The (11-20) facet of HfSiC2 [P3m1] (thickness t = 8.3 Å) was studied in DFT (PBE), where its mean NN distance equals 1.955 Å, its separation of the film's two opposite outermost atomic planes equals 7.164 Å and its shortest interatomic contact equals 1.783 Å.
Within DFT (PBEsol), the (110) surface of zinc-blende ZnS [F-43m] (15.1 Å film) is found to have a mean NN distance of 2.290 Å, a separation of the film's two opposite outermost atomic planes of 13.56 Å and a shortest interatomic contact of 2.247 Å.
The (110) facet of LiAsSe2 [C2/m] (thickness t = 5.4 Å) was studied in DFT (PBEsol), where its mean NN distance equals 2.443 Å, its separation of the film's two opposite outermost atomic planes equals 3.064 Å and its shortest interatomic contact equals 2.350 Å.
Within DFT (PBEsol), the (110) facet of CoNiCdGe [P4mm] (thickness t = 8.0 Å) is found to have a mean NN distance of 2.440 Å, a separation of the film's two opposite outermost atomic planes of 6.399 Å and a shortest interatomic contact of 2.278 Å.